Simulation summary

DFT-HSE06 predicts that a near-interface oxygen vacancy in the a-Al2O3/ZnO(11-20) stack (4.2 Å from interface 1 in a-Al2O3, coordinated by 3 Al) (remark: one site in one model; one charge is only metastable; this method missed its lab check; includes rebonding) has a defect level above the ZnO VBM for a change of charge from 0 to +1 with atoms frozen in the initial-state geometry of 1.59 eV, an E_rel (q: 0 → +1, after the vertical transition) of 1.93 eV and a mass-weighted structural difference between the equilibrium geometries in charge states +1 and 0 of 4.8 amu^½ Å.